Calculated properties

| Crystal | Symmetry | Case | Functional | Remark | Result |
|---|---|---|---|---|---|
| AlSb | F-43m | +1.6% uniaxial strain along [110], other dimensions held | GGA-PBE | - | energy relative to the unstrained cell 1.940 meV/atom; uniaxial stress, positive in tension 1.440 GPa |
| Bi1 Sb3 Se6 | R3m | +2.25% shear strain between [1-100] and [0001] | r2SCAN+D3(BJ) | - | energy relative to the unstrained cell 0.910 meV/atom; shear stress 0.485 GPa |
| Ga1 La1 O4 Sr1 | I4mm | -1% biaxial strain in the (100) plane | GGA-PBE | - | energy relative to the unstrained cell 2.318 meV/atom; mean in-plane stress, positive in tension -2.754 GPa |
| HfZrO4 | P21 | -2.4% biaxial strain in the (001) plane | CHGNet 0.3.0+D3(BJ) (machine-learned potential) | - | energy relative to the unstrained cell 12.02 meV/atom; mean in-plane stress, positive in tension -6.823 GPa |
| α-alane (AlH3) | - | -0.8% biaxial strain in the (0001) plane | MACE-MPA-0 (machine-learned potential) | - | energy relative to the unstrained cell 0.267 meV/atom; mean in-plane stress, positive in tension -0.611 GPa |
| Ga1 In1 O6 Zn3 | R3m | +2.4% biaxial strain in the (0001) plane | GGA-PBEsol | - | energy relative to the unstrained cell 10.09 meV/atom; mean in-plane stress, positive in tension 5.601 GPa |
| TeO3 | R-3c | -1.5% biaxial strain in the (0001) plane | GGA-PBEsol | - | energy relative to the unstrained cell 2.615 meV/atom; mean in-plane stress, positive in tension -2.090 GPa |
| Fe2Si3 | P-4c2 | +2.25% biaxial strain in the (001) plane, other dimensions held | GGA-PBEsol | doubtful | energy relative to the unstrained cell 17.56 meV/atom |
| tetragonal WO3 | P4/nmm | -1% biaxial strain in the (100) plane | MACE-MPA-0 (machine-learned potential) | - | energy relative to the unstrained cell 2.223 meV/atom; mean in-plane stress, positive in tension -2.506 GPa |
| As5 Ga3 In3 P1 | Pmm2 | -0.75% uniaxial strain along [001] | r²SCAN | - | energy relative to the unstrained cell 0.314 meV/atom; uniaxial stress, positive in tension -0.508 GPa |
| molybdomenite (PbSeO3) | - | -1.6% biaxial strain in the (001) plane | rVV10 | - | energy relative to the unstrained cell 3.594 meV/atom; mean in-plane stress, positive in tension -2.270 GPa |
| Ni2Al5 | I4/mmm | +2.4% uniaxial strain along [110], other dimensions held | GGA-PBEsol | doubtful | energy relative to the unstrained cell 4.219 meV/atom |
| Ba2RuTaO6 | P4/mmm | +2.4% biaxial strain in the (001) plane | SevenNet-0 (machine-learned potential) | - | energy relative to the unstrained cell 13.34 meV/atom; mean in-plane stress, positive in tension 6.259 GPa |
| Sc2BiAlO6 | R3 | +2.25% shear strain between [11-20] and [0001] | GGA-PBE | - | energy relative to the unstrained cell 1.273 meV/atom; shear stress 1.472 GPa |
| C | - | two-dimensional structure, +1.6% biaxial strain in its plane | LCBOP (force field) | - | energy relative to the unstrained cell 15.88 meV/atom; mean in-plane stress, positive in tension 5.788 N/m |
| ordered Ge0.375Si0.625 | Cm | +0.75% uniaxial strain along [100] | Tersoff (force field) | - | energy relative to the unstrained cell 0.572 meV/atom; uniaxial stress, positive in tension 1.169 GPa |